DFT-PBEsol run on PdTe5 (C2/m), (001) biaxial strain, ε = +2% (remark: doubtful: it relaxed to a cell whose proportions differ from the given one's by over 8%) finished: volume = 27.9 Å3/atom
r2SCAN+rVV10 run on AlGa5N5As (P3m1) finished: volume = 12.8 Å3/atom